First-principles data

Task: estimate the r2SCAN+D3(BJ)-ATM result for a neutral In-on-As antisite defect (site 2 of 3) in ordered In0.125Ga0.875P0.625As0.375 [Cm] (supercell size: 32 atoms, reference: pure elements) (remark: doubtful).
Answer: formation energy 2.51 eV

Q: What does DFT-r2SCAN give for a neutral Rh vacancy (8-fold site) in Ru2Rh3CoAl6 [I4/mmm] (24-atom cell, from the pure elements)?
A: The formation energy is 2.93 eV.